rev-vdW-DF2 gives Al(CH3CH(CH2)CH3)2(CH3O) adsorbed on Al-terminated Al3Ta(110) (remark: a bond is so stretched that an adsorbate may be little more than its pieces; some starts fell apart, so it may be short-lived) a Al-O bond length within the adsorbate of 1.87 Å and a C-O bond length within the adsorbate of 1.43 Å. rev-vdW-DF2 gives the Al(CH3CH(CH3)O)(C2H5)2 adspecies on (110)-oriented, aluminum-terminated gamma TiAl (remark: some starts fell apart, so it may be short-lived) a Al-O bond length within the adsorbate of 1.88 Å and a C-O bond length within the adsorbate of 1.46 Å.